First-principles data

Hf3Nb3C5 in Cm, No. 8, point defect B_{C} (site 1 of 3), doped with 6.67% boron by LDA -> density of states within about 0.4 eV of the Fermi level 0.315 states/eV per atom